First-principles data

At the r²SCAN level, the Ni-Pd compound Ni2Pd3 (space group P4/m, #83) (element: Ni) shows an avg. screening shift (Ni 2p3/2) of -1.20 eV.